Q: What does HSE03 give for Ge2HfNb [Imm2, No. 44]?
A: The V/N is 19.3 Å^3/atom.

Task: estimate the HISS result for BaCa2OP2Sr [I4mm, No. 107] (uniaxial ε_[001] = +1%, ε_⊥ = 0).
Answer: calculated E_g (direct) 1.797 eV, strain energy E_s 0.717 meV atom⁻¹ and stress along the uniaxial loading direction (positive for tension) 0.916 GPa

Task: estimate the r²SCAN result for Cd3MgS4 [Pmm2, No. 25].
Answer: lowest q = 0 optical phonon frequency ν_opt (minus sign if imaginary) 47.34 cm⁻¹, average electronic part of the relative permittivity 4.956 and polarization-averaged long-wavelength refractive index 2.226

Task: estimate the SG4 result for O8PbSnSr4 [C2/m, No. 12] (remark: doubtful).
Answer: hole conductivity effective mass (directional harmonic mean) 5.737 m0

Task: estimate the HISS result for As3Ca2Mg2PSr2 [Cm, No. 8].
Answer: hole conductivity effective mass (directional harmonic mean) 0.376 m0 and excess enthalpy over a mechanical mixture of Cmc21 SrCaMgP2 and Cmc21 SrCaMgAs2 2.776 meV atom⁻¹

Q: What does r²SCAN+SOC give for BaCaN12 [Pm, No. 6] (remark: doubtful)?
A: The hole conductivity effective mass (directional harmonic mean) is 6.396 m0.

Task: estimate the r²SCAN+SOC result for BeCu2S3SeSi [Cm, No. 8].
Answer: V/N 17.3 Å^3/atom

Task: estimate the MACE-MPA-0 (machine-learned potential) result for InGa2P2Sb [Cm].
Answer: Debye temperature from elastic constants 266.7 K

Q: What does HSE12 give for SrNi2Al [R-3m] (remark: without LO-TO splitting)?
A: The top zone-centre optical mode is 333 cm⁻¹.

Q: What does GGA-PBEsol give for C2O6SrZn [R-3, No. 148] ((10-10) biaxial strain, ε = -0.75%)?
A: The calculated E_g (direct) is 4.765 eV.

Task: estimate the r²SCAN result for HgKRbTe [F-43m, No. 216].
Answer: effective mass of electrons 0.39 m0

Task: estimate the PET-OMat-S+D3(BJ) (machine-learned potential) result for Hg4SSeTe2 [I-42m, No. 121].
Answer: elastic stiffness coefficient c44 7.22 GPa, polycrystalline Poisson's ratio ν (Hill average) 0.409, polycrystalline longitudinal sound velocity 2.683 km s⁻¹, S-wave velocity of the polycrystalline material 1.053 km s⁻¹ and Debye temperature from elastic constants 112.7 K

Q: What does r²SCAN give for Ga2InLuN4 [P3m1, No. 156] (cell parameters taken from ScInGa2N4)?
A: The average nearest-neighbor distance ⟨d_NN⟩ is 1.996 Å and the mean Lu-site bond distance (CN = 4) is 2.123 Å.

Q: What does r²SCAN give for TiBiS2 [P-6m2]?
A: The enthalpy of formation is -1.09 eV/atom.

Q: What does HLE17 give for CuGdOSe [P4/nmm, No. 129] (under uniaxial strain of +2.25% in the [100] direction)?
A: The highest spin magnetic moment among all atomic sites is 6.601 μ_B.

Task: estimate the r²SCAN+D3(BJ) result for Te4Ti5Zr [Cmmm, No. 65].
Answer: V/N 22.2 Å^3/atom

Task: estimate the DFT-LDA result for MgO4Sc2 [R3m, No. 160] (remark: doubtful: it includes the strain energy of another functional's geometry).
Answer: enthalpy of formation -3.64 eV/atom

Task: estimate the PBEsol+DMFT result for MgVFe4 [F-43m].
Answer: largest local d moment surviving at long times in the paramagnet 1.230 μ_B, maximum instantaneous local moment of a d shell 2.180 μ_B and quasiparticle mass enhancement 2.868

Q: What does r²SCAN+D3(BJ) give for 1T-niobium(IV) selenide (external pressure of 4 GPa) (remark: without LO-TO splitting)?
A: The top zone-centre optical mode is 324 cm⁻¹.

Task: estimate the r²SCAN result for Mg3Hg3S4Se2 [P3m1] (on the lattice of Cd3Hg3S4Se2) (remark: without LO-TO splitting).
Answer: top zone-centre optical mode 357 cm⁻¹

Task: estimate the r²SCAN50 result for As3Ga5InSb3 [P3m1, No. 156] ((0001) biaxial strain, ε = +1.6%).
Answer: calculated E_g (direct) 2.264 eV, strain energy E_s 6.771 meV atom⁻¹ and mean biaxial stress (tension positive) 2.537 GPa

Q: What does AM05 give for PdCu [P4/mmm] (on the lattice of AuCu)?
A: The lowest q = 0 optical phonon frequency ν_opt (minus sign if imaginary) is 146.8 cm⁻¹.

Q: What does GGA-PBEsol give for H6LaOs [R-3m, No. 166]?
A: The net magnetization is 0.10 μB per atom.

Q: What does SCAN+rVV10 give for Cu2Si [P-62m, No. 189]?
A: The DOS within ~0.2 eV of E_F is 0.207 states/eV per atom.